* AgFe2Mo3O12 (P-1): r²SCAN+U elastic constant (C45) -0.5 GPa, elastic constant (C46) -0.8 GPa, elastic constant (C56) 2.1 GPa
* GeAs2O4 (P21/c): hybrid DFT (HSE06) calculated least direct gap 4.22 eV, calculated band gap with spin-orbit coupling 3.97 eV
* monoclinic MgIn5Te8 (C2): r²SCAN+rVV10 formation energy -0.47 eV/atom
* monoclinic VSe2 (C2/m): r²SCAN+rVV10 formation energy -0.85 eV/atom
* orthorhombic Ni3Cu (Pmmm): DFT (r2SCAN) shear modulus 86.2 GPa, Young's modulus 227 GPa, Poisson ratio 0.31, density 9.28 g/cm³, hydrostatic bulk modulus 203 GPa, universal anisotropy index 1.2
* HfTi4In (Cmmm): DFT (r2SCAN) colour CIELAB (L*) 80, colour CIELAB (a*) 1, colour CIELAB (b*) 1, colour CIELAB (C*) 2
* triclinic BaP8 (P-1): DFT (r2SCAN) bulk over shear modulus 1.45, longitudinal sound speed 5.02 km/s, transverse sound speed 3.01 km/s, mean sound speed 3.33 km/s, Debye temperature 351 K, minimum lattice thermal conductivity 0.77 W/(m K)
* EuCu9Sn4 (I4/mcm): DFT (r2SCAN) volume 16.3 Å³/atom
* tetragonal La2Ir4InSn3 (P-4m2): DFT (r2SCAN) nearest neighbours (Ir–Sn) 2.59 Å, nearest neighbours (Ir–In) 2.69 Å, nearest neighbours (La–Ir) 3.39 Å
* triclinic CaFe2(P2O7)2 (P-1): hybrid DFT (HSE06) calculated band gap 3.80 eV
* orthorhombic Y4CTe3 (Cmmm): r²SCAN+rVV10 resistivity times mean free path along worst axis 46.1 ×10⁻¹⁶ Ω m²
* monoclinic Pd2Au8In (C2/m): DFT (r2SCAN) mean Bader basin volume (Pd) 15.5 Å³, mean Bader basin volume (Au) 18.1 Å³, mean Bader basin volume (In) 14.7 Å³
* C6H12Cl4N2O2Sn (P-1): r²SCAN+rVV10 mean Bader basin volume (N) 16.7 Å³, mean Bader basin volume (H) 5.2 Å³, mean Bader basin volume (Sn) 12.9 Å³, mean Bader basin volume (C) 8.0 Å³, mean Bader basin volume (O) 15.2 Å³, mean Bader basin volume (Cl) 32.9 Å³
* UOBr4 (I4/m): r²SCAN+rVV10 mean Bader basin volume (U) 16.5 Å³, mean Bader basin volume (O) 15.3 Å³, mean Bader basin volume (Br) 37.4 Å³
* monoclinic Y8PtZn2 (C2/m): DFT (r2SCAN) volume 27.0 Å³/atom
* hexagonal SrGaGe (P63/mmc): DFT (r2SCAN) volume 24.9 Å³/atom